Calculated properties

Nb2ZrRe [P2/m]
functional: r²SCAN
remark: doubtful: it includes the strain energy of another functional's geometry
formation energy per atom: -0.08 eV per atom

FeMoPSb [P3m1]
functional: GGA-PBEsol
density of states at the Fermi level: 0.979 states/eV per atom
mean Fermi velocity ⟨vF⟩: 2.154 10⁵ m/s
spin polarization around the Fermi energy: -52.94 %
maximum local spin moment: 1.024 Bohr magnetons

BiSb5Te9, sheet
functional: GGA-PBE
electron effective mass: 0.10 m0

W4SSe7 [Pm], -1% biaxial strain in the (001) plane
functional: PBE+D3(BJ)
orientationally averaged effective hole mass (harmonic average): 0.873 m0
strain energy: 3.101 meV/atom
mean in-plane stress σ∥ (positive = tensile): -2.501 GPa

NaBiF6 (sodium hexafluorobismuthate) [Fm-3m], with the lattice vectors of NaSbF6
functional: GW (G₀W₀@PBE)
calculated band gap Eg: 7.05 eV

Cs2AgPBr6 [P4/mmm]
functional: GGA-PBEsol
volume per atom: 30.4 Å^3/atom

ZrSe2 (zirconium diselenide) [Fm-3m]
functional: r²SCAN
volume per atom: 23.8 Å^3/atom

Ti4MoN3 [P63/mmc]
functional: PET-OMat-S (machine-learned potential)
lowest zone-center optical phonon frequency (negative if imaginary): -59.22 cm-1